Calculated properties

At the r²SCAN level, hexagonal Li2O2 (P6_3/mmc) shows a ΔHf of -1.53 eV per atom. Measurements on it find a formation enthalpy of -634.3 kJ/mol (298.15 K).
According to r²SCAN, cubic Ca-Pt compound CaPt (Pm-3m) has a ΔHf of -0.92 eV per atom.
According to r2SCAN+rVV10, orthorhombic CrSBr (Pmmn) has a ΔHf of -1.07 eV per atom.
At the r2SCAN+rVV10 level, orthorhombic barium yttrium copper telluride (BaYCuTe3) (Cmcm) shows a ΔHf of -1.48 eV per atom.